ωB97M-V//ωB97X-D3(BJ) predicts that the pre-reaction complex of the gas-phase ligand exchange Al(C₂H₅)Cl₂ + Zn(C₂H₅)₂ → Al(C₂H₅)₂Cl + Zn(C₂H₅)Cl (singlet) (remark: not checked against measurements) has an enthalpy change from the free reactants at 298 K of -29.6 kJ mol⁻¹. PBE0-D3(BJ)//ωB97X-D3(BJ) gives an intermediate in the gas-phase ligand-exchange reaction SnCl₂ + Ga(CH₃)₃ → Sn(CH₃)Cl + Ga(CH₃)₂Cl (singlet, with both the old and the new bonds) (remark: not checked against measurements) an enthalpy change from the free reactants at 298 K of -54.3 kJ mol⁻¹. PW6B95-D3(BJ)//ωB97X-D3(BJ) gives the entrance-channel complex of the gas-phase WBr₅ + CH₃OH → W(CH₃O)Br₄ + HBr protolysis (doublet) (remark: not checked against measurements; strong spin-orbit coupling is left out) an enthalpy change from the free reactants at 298 K of -71.0 kJ mol⁻¹. PBE0-D3(BJ)//ωB97X-D3(BJ) predicts that the reactant-side complex (gas-phase insertion, TiF₄ + SiHCl → Ti(SiHClF)F₃) (singlet) (remark: not checked against measurements) has an enthalpy change from the free reactants at 298 K of -46.4 kJ mol⁻¹. PW6B95-D3(BJ)//ωB97X-D3(BJ) gives the entrance-channel complex of the gas-phase AlH(CH₃)₂ + CH₃SH → AlH(CH₃S)(CH₃) + CH₄ protolysis (singlet) (remark: not checked against measurements) an enthalpy change from the free reactants at 298 K of -61.3 kJ mol⁻¹. r²SCAN-D4//ωB97X-D3(BJ) predicts that an intermediate in the gas-phase ligand-exchange reaction Hf(CH₃O)₄ + AlCl₃ → Hf(CH₃O)₃Cl + Al(CH₃O)Cl₂ (singlet, with both the old and the new bonds) (remark: not checked against measurements) has an enthalpy change from the free reactants at 298 K of -195.6 kJ mol⁻¹. ωB97M-V//ωB97X-D3(BJ) gives the product complex of the gas-phase protolysis Mo(CH2CHCH2)Cp(CO)2 + CH3CH(CH3)OH → Mo(CH3CH(CH3)O)Cp(CO)2 + CH3CHCH2 (singlet) (remark: not checked against measurements) an enthalpy change from the free reactants at 298 K of 7.1 kJ mol⁻¹. r²SCAN-D4//ωB97X-D3(BJ) gives the reactant complex of the gas-phase ligand exchange CuCl + Si(CH3)3(N(CH3)2) → Cu(N(CH3)2) + SiCl(CH3)3 (singlet) (remark: not checked against measurements) an enthalpy change from the free reactants at 298 K of -195.4 kJ mol⁻¹. ωB97M-V//ωB97X-D3(BJ) gives the reactant complex of the gas-phase oxygen transfer Pt(CH3)2(CO) + N2O → PtO(CH3)2(CO) + N2 (singlet) (remark: not checked against measurements) an enthalpy change from the free reactants at 298 K of -32.1 kJ mol⁻¹. r²SCAN-D4//ωB97X-D3(BJ) predicts that the reactant complex of the gas-phase ligand exchange Hf(N(CH3)2)3Cp + Al(CH3)3 → Hf(N(CH3)2)2(CH3)Cp + Al(N(CH3)2)(CH3)2 (singlet) (remark: not checked against measurements) has an enthalpy change from the free reactants at 298 K of -92.5 kJ mol⁻¹. r²SCAN-D4//ωB97X-D3(BJ) gives the entrance-channel complex of the gas-phase WBr₄F + HF → WBr₃F₂ + HBr protolysis (doublet) (remark: not checked against measurements; strong spin-orbit coupling is left out) an enthalpy change from the free reactants at 298 K of -28.6 kJ mol⁻¹. PBE0-D3(BJ)//ωB97X-D3(BJ) gives the gas-phase adduct of CuI with N₂H₄ preceding oxidative addition to form Cu(NH₂)₂I (singlet) (remark: not checked against measurements) an enthalpy change from the free reactants at 298 K of -146.9 kJ mol⁻¹. PBE0-D3(BJ)//ωB97X-D3(BJ) predicts that the pre-reaction complex of the gas-phase ligand exchange NiCl₂ + AlH(CH₃)₂ → NiHCl + Al(CH₃)₂Cl (triplet) (remark: not checked against measurements) has an enthalpy change from the free reactants at 298 K of -121.4 kJ mol⁻¹. ωB97M-V//ωB97X-D3(BJ) gives an intermediate in the gas-phase oxidative addition of CH₄ to CuI to give CuH(CH₃)I (singlet, with both the old and the new bonds) (remark: not checked against measurements) an enthalpy change from the free reactants at 298 K of -52.6 kJ mol⁻¹. PW6B95-D3(BJ)//ωB97X-D3(BJ) gives the reactant complex of the gas-phase protolysis MoO2(acac)2 + HCl → MoO2(acac)Cl + Hacac (singlet; Hacac: acetylacetone (enol), acac: acetylacetonate) (remark: not checked against measurements) an enthalpy change from the free reactants at 298 K of -29.9 kJ mol⁻¹. PBE0-D3(BJ)//ωB97X-D3(BJ) gives the gas-phase adduct of MoI₄ with N₂H₄ preceding oxidative addition to form Mo(NH₂)₂I₄ (triplet) (remark: not checked against measurements) an enthalpy change from the free reactants at 298 K of -104.9 kJ mol⁻¹.